Computed values

ordered GeSe0.75S0.25 in No. 2, molybdenum at the germanium position, ordered alloy, host site 2i (neighbors: 1 × S, 2 × Se, ⟨d⟩ = 2.53 Å) by DD-RSH-CAM → zero phonon line (hole capture at charge 0) 0.79 eV, relaxation energy (hole capture at charge 0) 0.25 eV, mean phonon energy (hole capture at charge 0) 25 meV, lower bound on the Huang Rhys factor (hole capture at charge 0) 9.8, classical barrier to nonradiative capture (hole capture at charge 0) 0.30 eV, emission peak if radiative (hole capture at charge 0) 0.55 eV
beta-Ga2O3 in C2/m, Be on Ga's site next to Ca on Ga's site, charge -1, spin 1/2, on the Ga site with 4 O at a mean 1.84 Å and the Ga site with 6 O at a mean 2.00 Å, about C1 symmetry, nucleus: Be with 4 O at 1.63 to 1.73 Å, part of the defect, 1.73 Å from the atom with the most spin by PBEsol on HSE06 geometries → isotropic ⁹Be hyperfine coupling a 3.02 MHz, axial ⁹Be hyperfine coupling b (A∥ = a + 2b) -0.96 MHz, quadrupole coupling eQVzz/h of ⁹Be 0.56 MHz, net spin on the atom (in its Voronoi cell) -0.006 electrons
m-O2Zr, titanium at the zirconium position, M_tot = 1 μ_B at q = -1, M_tot = 2 μ_B at q = -2 by HISS (remark: the host also self-traps holes; such values missed their lab check) → vertical emission energy if radiative (hole capture at charge -2) 4.68 eV
hydroxylated hexagonal La2O3(0001), with 10.0 OH per nm², band of the O-H stretch of weakly hydrogen-bonded OH bonded to three La (one mode per cell) at the reacting site after the step O-H* + O-HfCl3* → (O)2HfCl2* + HCl (earlier: HfCl4 binds at O-H and loses Cl as HCl), 1.2 nm² cell by r2SCAN+rVV10 (remark: such values missed their lab check in r2SCAN+rVV10; one of several forms of this termination; the product may have lower forms; rough for a hydrogen-bonded group) → anharmonic wavenumber (Morse estimate) 3590 cm-1
amorphous oxide of In and Ga in the atomic ratio 1:2, Ga atom (neighbours O at 1.87, 1.90, 1.98, 2.00 and 2.09 Å; nearest metal In at 3.08 Å; 2.7 Å from the defect) at interstitial H (charge +1; as a hydroxyl; nearest metals Ga at 2.3 Å, In at 2.4 Å, In at 2.6 Å, Ga at 2.7 Å and In at 2.9 Å) by HSE06 on r2SCAN geometries (remark: such values missed their lab check; a learned potential made the glass) → quadrupole coupling C_Q of ⁷¹Ga 12.7 MHz, field-gradient asymmetry η 0.49
a free-standing (100) film of 6 cation layers cut from polar orthorhombic (Pca21) HfO2, polar axis c, 1×2 cell, bare, doped with 1 Mg for Hf and 1 O vacancy per 51 Å² cell, dopants in the second cation layer by r2SCAN+rVV10 (remark: not checked against measurements) → mean effective coordination number of Mg 4.9, mean bond length of Mg 2.002 Å, mean Bader charge of Mg 1.68 e, shortest distance from Mg to O vacancy 2.14 Å, mean change in the bond vectors far from the dopants 0.05 Å
p(2×2) asymmetric-dimer phase of bare Ge(100), band of the symmetric C-H stretch of CH2 bonded to C and N (the higher in wavenumber of 2 such; 2 modes per cell) at the reacting site after the step Hf(NEtMe)4 → Hf(NEtMe)3* + NEtMe*, slab model with a cell area of 1.3 nm² by DFT (PBEsol) (remark: another conformer than in r2SCAN+rVV10; the product may have lower forms) → harmonic wavenumber (intensity-weighted mean) 2897 cm-1
electron-induced dipolar dissociation (DD) of an isolated Cr(C6H6) molecule into [C6H6]⁺ and Cr⁻ by PBE0-D3(BJ)//ωB97X-D3(BJ) (remark: not checked against measurements) → thermochemical threshold energy at 0 K 8.94 eV
4H-SiC in P63mc, Ag on Si's site, 4H polytype, charge -2, spin 1/2, on the hexagonal site of Si, about C1 symmetry, nucleus: Si with 4 C at 1.84 to 1.90 Å, 1.84 Å from the atom with the most spin by PBEsol on HSE06 geometries → net spin on the atom (in its Voronoi cell) 0.019 electrons
InGaZnO4 in a low-density amorphous state at 5.53 g/cm³, In atom (neighbours O at 2.05, 2.08 and 2.11 Å; H at 2.17 Å; nearest metal Zn at 2.68 Å; 1.96 Å from the defect) with the most spin in its sphere at an O vacancy holding one H (charge 0; as H on metal; the missing O was bonded to 2 In, 1 Ga and 1 Zn; nearest metals Ga at 1.8 Å, In at 2.0 Å, In at 2.5 Å, Zn at 2.6 Å and In at 3.2 Å) by LAK on r2SCAN geometries (remark: not checked against measurements; a learned potential made the glass; the isotropic part lacks core polarization; this form is never the stable one in HSE06) → isotropic ¹¹⁵In hyperfine coupling 4390 MHz, principal ¹¹⁵In hyperfine value (smallest in size) 4281 MHz, principal ¹¹⁵In hyperfine value (middle in size) 4287 MHz, principal ¹¹⁵In hyperfine value (largest in size) 4602 MHz
CH2CHCHN(CH2)CH2 on the Si-terminated (111) surface of NiSi2 precovered with 7.8 O/nm², periodic surface cell of 1.15 square nanometres by optB88-vdW//rev-vdW-DF2 (remark: the same calculation in rev-vdW-DF2 missed its lab check on clean surfaces; the surface itself rearranges; the layer rearranges into a lower form than its reference; an adsorbed state may be short-lived; the search may have missed a lower arrangement of the layer; may include a further rebuilding of the surface) → formation energy (against CH4(g), NH3(g) and H2(g)) 5.07 eV, change in adsorption energy from the clean surface (positive if weaker) 0.25 eV
baddeleyite-type HfO2, pair made of carbon at the oxygen position and lutetium at the hafnium position, charge state +3, at the O site coordinated by 3 Hf at 2.04–2.14 Å by r2SCAN meta-GGA → Bader charge of O (one atom 3.0 Å from the defect's centre) -1.32 e, Bader charge of O (one atom 3.1 Å from the defect's centre) -1.31 e, Bader charge of Hf (one atom 3.1 Å from the defect's centre) 2.62 e, Bader charge of O (one atom 3.2 Å from the defect's centre) -1.32 e, Bader charge of O (one atom 3.9 Å from the defect's centre) -1.27 e, Bader charge of O (one atom 4.0 Å from the defect's centre) -1.28 e